Calculated properties

Within RPBE//rev-vdW-DF2, the reaction Co(iPr-amd)2* → Co(iPr-amd)* + iPr-amd* on Co/Si-terminated CoSi(100) (iPr-amd: N,N'-diisopropylacetamidinate) (remark: may be bound too weakly, as this method favours another spin; the barrier may be far too high, as the path may not begin at the reactant's lowest pose; only an estimate, as no saddle converged) is found to have a TS energy vs. gas-phase reactant of 1.00 eV.

An In atom (with a share of the trapped electrons; neighbours O at 2.21, 2.24, 2.30, 2.47 and 2.63 Å; nearest metal Zn at 2.73 Å; 3.31 Å from the defect) at interstitial H (charge -1; as a hydroxyl; nearest metals Ga at 2.3 Å, Ga at 2.8 Å, In at 2.9 Å, Zn at 2.9 Å and In at 3.3 Å) in a-In–Ga–Zn–O with cation ratio In:Ga:Zn = 2:2:1 was studied in HSE06 on r2SCAN geometries (remark: such values missed their lab check, which had only other elements; a learned potential made the glass; metals trap two of the electrons, and in HSE06 such forms are almost never as stable as charge +1; includes a lasting rearrangement of the glass), where its indium-115 quadrupolar coupling C_Q equals -340 MHz and its quadrupole asymmetry parameter η equals 0.28.

An unsupported (100) film with a thickness of 1.02 nm, made of scandium trialuminide (Pm-3m) (5 atomic layers thick, Al-terminated top and bottom, top side covered with 6 ordered H adatoms per nm²) was studied in r²SCAN (remark: this method missed its lab check on elements' work functions), where its mean work function φ (upper and lower surfaces) equals 4.23 eV.

Within r2SCAN+rVV10, RuO4 adsorbed on amorphous Si3N4 with 4.3 NH2 and 4.3 NH per 100 Å² of surface (in-plane cell area 1.16 nm²) (remark: an electron probably moves on adsorption; its electronic state is in doubt; one patch of a glass that a learned potential made; the slab has a lower form) is found to have a shortest O–Si distance between the molecule and the surface (O in the molecule, Si in the surface) of 1.71 Å, a shortest Ru–N distance between the molecule and the surface (Ru in the molecule, N in the surface) of 2.25 Å, a relative lengthening of the molecule's most elongated Ru-O bond upon adsorption of 12 % and a net charge of the adsorbed molecule by Bader charge analysis of -1.37 e.

Within ωB97M-V//ωB97X-D3(BJ), the gas-phase dissociative ionization e⁻ + SbFCl2 → SbCl2 + F⁺ + 2 e⁻ (remark: not checked against measurements) is found to have a 0 K thermochemical threshold energy of 22.02 eV.

Within r2SCAN+rVV10, the reaction Si-N + H2S → Si-SH + H-N of one molecule with one Si-N bond in Si36N22C28H54 model of a-SiCN:H at 39 at% H (at one 1.73 Å bond picked as typical, with the attacked Si bonded to 2 N and 2 C, and the leaving N to 1 H and 2 Si at angles of 121° and 123° to the bond, at the transition state) (remark: the glass is a bond-switching model; the attacked bond doesn't fully break) is found to have a partial charge of the attacked silicon from Bader analysis of 2.84 e, a Bader charge of the leaving nitrogen of -1.76 e, an atoms-in-molecules (AIM) net charge of the molecule's sulfur of -0.53 e and a Bader charge q(H) of the transferred atom of 0.48 e.

a free-standing (100) film of 6 cation layers cut from polar orthorhombic (Pca21) ZrO2 (polar axis c, at +1.5% biaxial strain, bare) was studied in one-shot HSE06 on r2SCAN+rVV10 orbitals and geometries (remark: this method missed its lab check; it may have no barrier to the lower form; only metastable; the k-mesh can miss a band edge), where its IP (bulk VBM, average of both sides) equals 8.43 eV.

Within r2SCAN+rVV10 with HSE06 band edges, Bi on Se's site in 2H-WSe2 (P63/mmc) (with the pure elements as reservoirs) (remark: not checked against measurements) is found to have a formation energy with the Fermi level at midgap of 2.28 eV and a ground-state defect charge for E_F − E_V = E_g/2 of -1 e.

An O atom (bonded to 1 In and 2 Ga at 1.87 to 2.05 Å) in a-In–Ga–Zn–O with cation ratio In:Ga:Zn = 4:1:1 (defect-free, melt-quenched sample 3) was studied in LAK on r2SCAN geometries (remark: such values missed their lab check; a learned potential made the glass), where its ¹⁷O QCC (C_Q) equals 4.27 MHz.

A C atom (in C5H5N; bonded to H, N and C, and to Si of the surface) of reacted pyridine (inserted into a surface Si-Si bond) on (2×1)-reconstructed Si(100) surface with each dimer atom capped by one F (adsorbed at an areal density of 0.85/nm²) was studied in r2SCAN+rVV10 (remark: other products may be lower), where its internuclear distance of the carbon-hydrogen bond equals 1.10 Å, its internuclear distance of the carbon-nitrogen bond equals 1.47 Å, its C–C bond length equals 1.49 Å, its C–Si bond length to the surface equals 1.96 Å and its height relative to the topmost heavy atom of the surface before adsorption equals -0.1 Å.

the gas-phase reaction RuCp2 + Si(NH2)4 → Ru(NHSi(NH2)3)Cp + CpH (second reactant: a molecular model of an amino group; surface modeled: silicon nitride) was studied in r2SCAN-D4//ωB97X-D3(BJ) (remark: not checked against measurements; the new group bends back onto the metal, which a surface may not allow), where its Δ_rH(298 K) equals 197.2 kJ mol⁻¹.

Within harmonic transition-state theory on RPBE//rev-vdW-DF2, the surface reaction Mo(cyclo[CCHCHCHCHCH])(ads) → Mo(ads) + cyclo[CCHCHCHCHCH](ads) on Mo3Si(110) (Si termination) (remark: no saddle was found on the path) is found to have a log10 k_fwd (s⁻¹) at 200 °C of -1.6, a log10 k_fwd (s⁻¹) at 300 °C of 1.2, a log10 k_fwd (s⁻¹) at 400 °C of 3.2 and a log10 of the reverse rate constant in s⁻¹ at 300 °C, per site at unit coverages of 13.1.

The reaction La-O + NH3 → La-NH2 + H-O of one molecule with one La-O bond in amorphous LaAlO3 (at one 2.33 Å bond picked as typical, with the attacked La bonded to 7 O, and the leaving O to 1 Al and 2 La at angles of 98° and 131° to the bond) was studied in rev-vdW-DF2 on r2SCAN+rVV10 geometries (remark: the same calculation in r2SCAN+rVV10 missed its lab check on reaction energies; a learned potential made the glass; other bonds change too; the search is unsure in glasses with a metal), where its ΔE_rxn (vs. free molecule + empty glass, negative = favourable) equals 1.29 eV.

the aqueous cleavage of the Si-O bond of Si(CH=CH2)(OH)2-OSiH3 (a cluster model of a low-k film or a silane's monolayer) by acid hydrolysis with H3O⁺ (associative attack at 1 molar etchant, with 3 more water molecules included explicitly) was studied in ωB97M-V/SMD//B3LYP-D4 (remark: this method missed its lab check; probably too high, as the hydronium must stay beside the bond), where its Gibbs energy change ΔG for forming the prereaction complex from the separated reactants at 25 °C equals 34.7 kJ mol⁻¹, its Gibbs free energy of the first transition state (Si-O bond formation and 2 H transfers) relative to the separated reactants at 25 °C equals 86.3 kJ mol⁻¹, its Gibbs energy of the addition intermediate at 25 °C measured from the isolated reactants equals 81.5 kJ mol⁻¹ and its G(product complex) − G(separated reactants) at 25 °C equals 49.7 kJ mol⁻¹.

Within optB88-vdW//rev-vdW-DF2, the reaction Ru(EtCp)(dmpd)* → Ru(EtCp)* + dmpd* on Ru(0001) precovered with 0.6 dmpd per nm² (1.59 nm² cell, dmpd: 2,4-dimethylpentadienyl) (remark: the same calculation in rev-vdW-DF2 missed its lab check on clean surfaces' barriers; the path may rise further; only an estimate, as no saddle converged; further bonds break past the saddle) is found to have an activation barrier relative to the adsorbed reactant of 1.01 eV.

LaNiGa2 (Cmmm) (r2SCAN structure, axes a < c < b) was studied in r2SCAN + Boltzmann transport with a constant mean free path (remark: this method missed its lab check; the bands' parts of the mean Hall coefficient nearly cancel, so unequal scattering could change even its sign; so anisotropic that a polycrystal's value can lie far from the mean), where its ordinary Hall effect (OHE) coefficient in a weak a-axis magnetic field at 295 K (negative for electrons) equals -0.480 ×10⁻¹⁰ m³/C, its ordinary Hall effect (OHE) coefficient in a weak b-axis magnetic field at 295 K (negative for electrons) equals 0.011 ×10⁻¹⁰ m³/C, its low-field ordinary R_H (295 K, H ∥ c) equals 3.20 ×10⁻¹⁰ m³/C and its orientationally averaged weak-field ordinary Hall coefficient at 295 K equals 0.910 ×10⁻¹⁰ m³/C.